Computed values

* h-boron nitride in P63/mmc, #194, H atom occupying a N lattice site (H_N): r²SCAN+rVV10 with HSE06 band edges (remark: such peaks were too low in GaN) PL peak position for radiative electron capture by the +2 charge state 2.22 eV
* gas-phase reaction Co(acac)3 + NH3 → Co(NH2)(acac)2 + Hacac, acac: acetylacetonato: ωB97M(2)//PBE0-D3(BJ) (remark: not checked against measurements; the saddle lies below the separated products; the products need a change of spin; a lower saddle may have been missed; the barrier from the reactants' complex may be much higher) ΔH‡ (298 K), one step, relative to separated reactants 111.5 kJ/mol
* the gas-phase dissociation Ti(OMe)3(SMe) → Ti(OMe)3 + SMe: ωB97M-V//ωB97X-D3(BJ) (remark: not checked against measurements) D_0 2.71 eV
* adsorbate-free Cu(111), surface Cu atom (bonded to 9 Cu, and to Ge of the adsorbate; level with the adsorbate-free surface's top heavy atom) beside reacted GeF4 (split into F3Ge (on Cu) and F (on Cu)), coverage = 1.14/nm2: r²SCAN ΔSCF on r²SCAN+rVV10 geometries (remark: its lab check passed, but had no case like this; other products may be lower) Cu 2p3/2 XPS peak position on a Fermi-referenced binding-energy scale calibrated with one measured line 933.09 eV, Cu 2p3/2 chemical shift referenced to the substrate's own Cu 2p3/2 line 0.29 eV, Cu 2p3/2 BE shift from the substrate line (initial-state part only) 0.33 eV, final-state (screening) contribution to the Cu 2p3/2 binding energy shift from the substrate line -0.04 eV
* amorphous SiO2 with 4.1 OH per nm², reaction O-H* + Mo(PhEt)2 → O-Mo(PhEt)(PhEt·H)* (Mo(PhEt)2 = bis(ethylbenzene)molybdenum) at a full inhibitor layer of bis(dimethylamino)dimethylsilane (bound by SiMe2(NMe2)2 + H* → SiC4H12N* + C2H7N; 2.1 per nm²), 1.45 nm² cell, gas at 10 Pa: transition-state theory on optB88-vdW//r²SCAN+rVV10 (remark: not checked against measurements; one patch of a glass that a learned potential made; the slab has a lower form; with estimated vibrations) decadic logarithm of the rate coefficient in s⁻¹ for reaction out of the adsorbed state at 250 °C -9.5
* an N dangling bond (backed by two Si) near the interface of Si4O5N2 on Si(001), 4.6 Å into the amorphous Si4O5N2 from interface 2, total charge 0, reaction: N-H + H′2 → N-H′ + HH′: RPBE (remark: one path at one site in one model; the reactants have a lower arrangement; not checked against measurements) EIS − [E(neutral passivated site) + E(H2, gas)] 0.37 eV
* YAG (Y3Al5O12) in Ia-3d, Ti on Y's site: r2SCAN nearest-neighbour Ti–O distance, charge state -1 2.30 Å, distance of the Ti atom from the lattice site, charge -1 0.02 Å
* N occupying the oxygen site in amorphous 1:2:1 In-Ga-Zn oxide, on a fourfold-coordinated O site with Zn (1.93, 1.94, 2.01 Å) and Ga (2.02 Å) neighbors in the pristine host: HSE06 (remark: a learned potential made the glass; not checked against measurements, and a related check on crystals missed; a single hole may be bound too weakly; one site in one model) (1+/0) level's depth below the conduction band minimum 0.94 eV, (0/1−) level's depth below the conduction band minimum 0.83 eV, (1+/0) level relative to the valence band maximum 1.62 eV, (0/1−) level relative to the valence band maximum 1.73 eV
* gas-phase reaction HfCl3(OH) → HfCl3 + OH: PBE0-D3(BJ) Hf-O bond distance to the departing ligand in the reactant complex 1.870 Å, summed Wiberg-Mayer bond order to the departing ligand 1.14, relaxed force constant of the bond that breaks 495 N/m, Bader charge of the leaving ligand in the reactant -0.61 e, electronic dissociation energy to frozen fragments 575 kJ/mol
* bare Mo(110), reaction HfCl4 → HfCl3* + Cl* at a full inhibitor layer of pyridine (bound by pyridine → C5H4N* + ½ H2; 4.6 per nm²), 1.54 nm² cell: rev-vdW-DF2//r²SCAN+rVV10 (remark: not checked against measurements; other bonds change too) ΔE, separated reactants → adsorbed products -0.31 eV
* tetragonal (P42/nmc) Hf0.5Zr0.5O2 with Si on 6.25% of the cation sites, clamped to the polar phase's (001) plane at +2% biaxial strain, in its own lowest orientation, one quasi-random Hf15Zr15Si2O64 cell: r2SCAN (remark: not checked against measurements; the tetragonal cell is distorted, and is tetragonal only on average) shortest lattice parameter of the pseudocubic cell 5.024 Å, middle pseudocubic lattice parameter 5.135 Å, largest pseudocubic lattice parameter 5.426 Å
* isolated neutral Ni–Zn diatomic system, lowest electronic state found, positive when Zn carries the partial positive charge: scalar-relativistic r²SCAN electric dipole moment μ(r = 0.6 Å) -0.15 D, electric dipole moment μ(r = 0.7 Å) -1.07 D, electric dipole moment μ(r = 0.8 Å) -1.82 D, electric dipole moment μ(r = 0.9 Å) -1.18 D, electric dipole moment μ(r = 1 Å) -0.40 D, electric dipole moment μ(r = 1.1 Å) -0.26 D
* Al-V co-doped m-ZrO2 (P21/c), 9.38 cat% Al and 9.38 cat% V, 0 GPa, Zr26Al3V3O64 quasirandom supercell, single configuration: r²SCAN+rVV10 mean Al charge state from Bader partitioning, positive for electron loss 2.59 e, mean Zr charge state from Bader partitioning, positive for electron loss 2.68 e, mean V charge state from Bader partitioning, positive for electron loss 2.35 e, mean O charge state from Bader partitioning, positive for electron loss -1.32 e
* near-interface H interstitial at coherently strained Al0.25Ga0.75N on GaN(0001), 5.0 Å into the Al0.25Ga0.75N from interface 1, the Ga face, (0001), of GaN against Al0.25Ga0.75N, bonded to 1 Ga + 1 N at charge +1, bonded to 1 Al + 2 Ga at charge -1, Fermi level at the VBM of GaN, against H2 molecules: HISS (remark: one site in one model; not checked against measurements) ΔEf, charge state +1 -1.15 eV, ΔEf, charge state 0 3.11 eV, ΔEf, charge state -1 5.46 eV
* 6.25 cat.% Y-doped tetragonal Hf0.5Zr0.5O2 (P42/nmc) with 1.56% compensating plus 1.56% uncompensated vacancies on the O sites, 0 GPa, Hf15Zr15Y2O62 quasirandom supercell, single configuration: r²SCAN+rVV10 (remark: not checked against measurements) tr(ε∞)/3 5.05
* wurtzite AlN with Sc on 50% of the cation sites, with the dopants filling whole columns along c, stress-free, Al24Sc24N48 cell, single domain: PBEsol (remark: functionals disagree widely) piezoelectric stress constant e33 4.60 C/m²
* epsilon-dititanium nitride in P42/mnm, #136, J ⟂ [001] within the (100) surface plane, single crystal, Fuchs-Sondheimer-type diffuse surfaces with p = 0: r²SCAN + a Boltzmann size-effect model (remark: not checked against measurements; its bulk resistivity comes from a calculation that missed its lab check) electrical resistivity at T = 295 K for a square cross-section interconnect line with 5 nm width 79.2 micro-ohm cm, electrical resistivity at T = 295 K for a square cross-section interconnect line with 10 nm width 57.6 micro-ohm cm, electrical resistivity at T = 295 K for a square cross-section interconnect line with 20 nm width 47.0 micro-ohm cm
* amorphous indium zinc oxide with an atomic In:Zn ratio of 1:1, Zn atom (bonded to 5 O at 1.93 to 2.27 Å), pristine structure from quench run 3: LAK on r²SCAN geometries (remark: such values missed their lab check; a learned potential made the glass) QCC C_Q for Zn-67 -10.0 MHz
* single Co atom adsorbed on Co(0001), no reaction with the surface: r²SCAN+rVV10 (remark: this method missed its lab check) binding energy relative to the free atom (positive = bound) 3.95 eV
* the first transition state in the aqueous cleavage of the Si-O bond of Si(CH3)2-O in the ring Si(CH3)2O(SiH2O)2 (a cluster model of a low-k organosilicate) by OH⁻, 3 further explicit waters, etchant at 1 mol/L, associative path; at this point: Si-O forms: B3LYP-D4/C-PCM distance between the central Si and the leaving O 1.717 Å, imaginary frequency magnitude 121 cm-1, d(Si–O) of the forming bond 2.577 Å, forming bond–leaving group bond angle 174 deg
* MoSi2 in I4/mmm, Fe on Mo's site at the stacking fault on (110), with a shift of 1/4[1-11]: PBEsol on r²SCAN geometries (remark: not checked against measurements; this method finds another magnetic state) segregation energy at the site closest to the fault plane (negative = bound) 0.082 eV, E_seg at the most stable site near the fault, negative for binding 0.005 eV
* monoclinic hafnium oxide, Te atom occupying an O lattice site (Te_O), 4-coordinate O site, mean O–Hf bond length 2.20 Å, spin-only moments 1 μB (charge +5) and 0 μB (charge +4), charge +5 in a higher-lying local minimum: HSE06 (remark: it has rearranged away from the named sites; one charge is never the lowest (negative U); an unsure charge correction) (5+/4+) level relative to the valence band maximum 0.70 eV, (5+/4+) level's depth below the conduction band minimum 5.02 eV
* layer of (001)-oriented m-HfO2 with an amorphous SiO2 underlayer, O atom (bonded to 1 Si at 1.60 Å and 1 Hf at 1.96 Å with an angle of 131°; 5.5 Å from the defect's centre; 0.6 Å into the amorphous SiO2 from the interface) at interstitial H (charge -1; 0.8 Å into the amorphous SiO2 from the interface) in a stack: r²SCAN ΔSCF on HSE06 geometries (remark: atoms' shifts narrowly missed their lab check; one small model of the interface; includes this model's interface dipole) ΔBE of O 1s (reference: mean line inside monoclinic HfO2, defect absent) -0.29 eV
* antipolar Pbca-Hf0.25Zr0.75O2 with 6.25% O-site vacancies that are not charge-compensated, 0 GPa, Zr24Hf8O60 quasirandom supercell, single configuration: r2SCAN (remark: not checked against measurements) shortest lattice parameter of the pseudocubic cell 5.041 Å, middle pseudocubic lattice parameter 5.049 Å, largest pseudocubic lattice parameter 5.259 Å
* dihafnium silicide in I4/mcm, #140, Hf-on-Si antisite (Hf_Si): r²SCAN + dilute-defect thermodynamics (remark: not checked against measurements) E_f^eff (300 °C, stoichiometric) 3.92 eV, apparent activation energy of defect formation at 300 °C for a 0.2 at.% Hf excess -0.01 eV, apparent activation energy of defect formation at 300 °C for a 0.2 at.% Si excess 6.62 eV
* the gas-phase reaction Si(NCO)4 + H2O → Si(NCO)3(OH) + HNCO: PBE0-D3(BJ) imaginary frequency of the transition state (absolute value) 996 cm-1, internuclear distance of the partially broken O-H bond in the activated complex 1.127 Å, internuclear distance of the partially broken Si-N bond in the activated complex 2.045 Å, forming N-H bond length in the transition state 1.352 Å, forming Si-O bond length in the transition state 1.766 Å
* clean ruthenium (0001) surface, reaction [C4H9S]* + Ti(NMe2)4 → NMe2* + [C4H9S]Ti(NMe2)3 (Ti(NMe2)4 = tetrakis(dimethylamido)titanium) at a full inhibitor layer of butanethiol (bound by BuSH → C4H9S* + ½ H2; 5.7 per nm²), 10 Pa gas pressure, 1.57 nm² cell: transition-state theory on rev-vdW-DF2//r²SCAN+rVV10 (remark: not checked against measurements; a structure isn't fully relaxed; a surface atom is drawn up, over an unknown barrier; an inhibitor lifts off the surface, over an unknown barrier; from a constrained structure, not a true saddle; its electronic state is in doubt; with estimated vibrations) decadic logarithm of the rate coefficient in s⁻¹ for reaction out of the adsorbed state at 250 °C -58.9
* Ni2Si in Pnma, (111) top surface, current along [1-10], single crystal with fully diffuse surfaces: r²SCAN + a Boltzmann size-effect model (remark: not checked against measurements; its bulk resistivity comes from a calculation that missed its lab check) resistivity at 295 K for a film thickness of 5 nm 29.6 micro-ohm cm, resistivity at 295 K for a film thickness of 10 nm 23.2 micro-ohm cm, resistivity at 295 K for a film thickness of 20 nm 19.9 micro-ohm cm
* the C54 TiSi2(001) / about 5 Å of melt-quenched TaN / C54 TiSi2(001) junction, mean of 3 small samples, listed from the bottom up, close-packed rows parallel, with a the shortest axis and c the longest: r2SCAN (remark: this method missed its lab check; a learned potential made the glass; the film is partly ordered; the film has reacted with the leads) minimum rigid work of separation over all cuts 3.72 J/m^2
* pristine Pd(111) surface, reaction MoO2Cl2 → MoO2Cl* + Cl* (dissociative adsorption), 1.05 nm² slab cell: r²SCAN+rVV10 (remark: not checked against measurements; r2SCAN+rVV10's magnetism here may be an artefact) binding energy before reaction (negative if bound) -1.67 eV, energy of the product relative to the separated reactants -2.13 eV, reaction energy at the most stable site found, from separated reactants to product -2.26 eV
* amorphous Si3N4 with 4.3 NH2 and 4.3 NH per nm², MoO2Cl2 adsorbed on a full inhibitor layer of pivalic acid (bound by tBuCOOH + NH2* → C5H9O2* + NH3; 3.4 per nm²), 1.16 nm² cell, gas at 10 Pa: transition-state theory on rev-vdW-DF2//r²SCAN+rVV10 (remark: not checked against measurements; one patch of a glass that a learned potential made; the slab has a lower form; with estimated vibrations) log10 of the fractional coverage of physisorbed or chemisorbed intact molecules in equilibrium with the gas at 400 °C, not counting reactions -11.3
* B3 aluminum arsenide, K interstitial (K_i), dopant-favourable growth limit, μ_K − μ_K(elemental) = -0.69 eV: r²SCAN with HSE06 band edges (remark: a lower state may be missing; not checked against measurements) energy of formation for net charge +1 with the electron chemical potential at the VBM 2.34 eV, ΔHf (EF = E_VBM + Eg/2) 3.39 eV